DFT results

PBE predicts that B1 lithium hydride (+3.6% shear strain between [110] and [001]) has a strain energy per atom of 1.598 meV/atom and a shear stress of 1.765 GPa.

r2SCAN gives zinc-blende SiGe (F-43m) (+3.38% shear strain between [110] and [001]) a strain energy per atom of 5.770 meV/atom and a shear stress of 2.561 GPa.

SevenNet-l3i5+D3(BJ) (machine-learned potential) gives La2ScAlO6 (No. 148) (-0.8% biaxial strain in the (0001) plane) a strain energy per atom of 1.758 meV/atom and an average in-plane stress (tensile positive) of -2.943 GPa.

MACE-MPA-0+D3(BJ) (machine-learned potential) predicts that In2PO5 (P-1) (-1.5% biaxial strain in the (001) plane) has a strain energy per atom of 3.770 meV/atom and an average in-plane stress (tensile positive) of -3.192 GPa.

PET-OMat-S (machine-learned potential) predicts that Fe3Co2Ni (P-3m1) (+1.5% biaxial strain in the (0001) plane) has a strain energy per atom of 5.770 meV/atom and an average in-plane stress (tensile positive) of 5.286 GPa.

Tersoff (force field) gives diamond (carbon) (-1.5% uniaxial strain along [110]) a strain energy per atom of 4.950 meV/atom and a uniaxial normal stress (compression negative) of -18.84 GPa.

PET-OMat-S (machine-learned potential) predicts that Fe3NiB2 (No. 42) (+1.12% shear strain between [001] and [100]) has a strain energy per atom of 0.388 meV/atom and a shear stress of 1.287 GPa.

rSCAN gives ReO3-type tungstia (-3% biaxial strain in the (110) plane) a strain energy per atom of 39.89 meV/atom and an average in-plane stress (tensile positive) of -15.88 GPa.

SevenNet-0+D3(BJ) (machine-learned potential) predicts that a 2D form of stannic selenide (+1.2% biaxial strain in its plane) has a strain energy per atom of 2.163 meV/atom and an avg. in-plane σ2D (tension > 0) of 0.665 N/m.

PET-MAD-S 1.6 (machine-learned potential) gives SrZrPt2Bi2 (No. 160) (+1.5% biaxial strain in the (0001) plane) a strain energy per atom of 5.028 meV/atom and an average in-plane stress (tensile positive) of 2.053 GPa.

MACE-MPA-0+D3(BJ) (machine-learned potential) gives 3R-tungsten(IV) sulfide (No. 160) (+1% uniaxial strain along [0001]) a strain energy per atom of 0.241 meV/atom and a uniaxial normal stress (compression negative) of 0.415 GPa.

PET-MAD-S 1.6 (machine-learned potential) predicts that Na3V6N11 (No. 100) (+1.2% biaxial strain in the (100) plane) has a strain energy per atom of 1.160 meV/atom and an average in-plane stress (tensile positive) of 1.111 GPa.

PBEsol predicts that a sheet of RuNiCl6 (+0.5% biaxial strain in its plane) has a strain energy per atom of 0.142 meV/atom and an avg. in-plane σ2D (tension > 0) of 0.297 N/m.

PBE predicts that HgSiNP (No. 156) (-0.75% uniaxial strain along [11-20]) has a strain energy per atom of 0.394 meV/atom and a uniaxial normal stress (compression negative) of -0.874 GPa.

PET-OMat-S+D3(BJ) (machine-learned potential) predicts that HfZrSi2O8 (No. 119) (+2% uniaxial strain along [001]) has a strain energy per atom of 4.819 meV/atom and a uniaxial normal stress (compression negative) of 6.909 GPa.

PET-MAD-S 1.6 (machine-learned potential) gives GeSi7 (R3) (+3.38% shear strain between [1-100] and [0001]) a strain energy per atom of 4.124 meV/atom and a shear stress of 2.098 GPa.

LDA predicts that In3GaTe4 (No. 97) (+3% biaxial strain in the (110) plane, other dimensions held) has a strain energy per atom of 12.48 meV/atom and an average in-plane stress (tensile positive) of 2.077 GPa.

r2SCAN gives Ba2ZrTiO6 (No. 123) (-3% uniaxial strain along [110]) a strain energy per atom of 11.71 meV/atom and a uniaxial normal stress (compression negative) of -9.449 GPa.

PBEsol predicts that HfZr3O8 (P-4m2) (-2% uniaxial strain along [110]) has a strain energy per atom of 6.216 meV/atom and a uniaxial normal stress (compression negative) of -8.843 GPa.

PBE predicts that Mg2Pb (Fm-3m) (-0.75% biaxial strain in the (001) plane) has a strain energy per atom of 0.572 meV/atom and an average in-plane stress (tensile positive) of -0.466 GPa.

PBE gives tetragonal lead(II) titanate (+1.5% uniaxial strain along [110], other dimensions held) a strain energy per atom of 2.062 meV/atom and a uniaxial normal stress (compression negative) of 3.082 GPa.

LDA predicts that AlBNP (P3m1) (+2% biaxial strain in the (0001) plane) has a strain energy per atom of 11.97 meV/atom and an average in-plane stress (tensile positive) of 8.261 GPa.

MACE-MPA-0 (machine-learned potential) predicts that PbSi7C8 (No. 156) (-3% uniaxial strain along [0001]) has a strain energy per atom of 13.55 meV/atom and a uniaxial normal stress (compression negative) of -12.56 GPa.

PET-OMat-S+D3(BJ) (machine-learned potential) gives orthorhombic strontium zirconium trioxide (No. 62) (+0.75% uniaxial strain along [010]) a strain energy per atom of 0.561 meV/atom and a uniaxial normal stress (compression negative) of 1.703 GPa.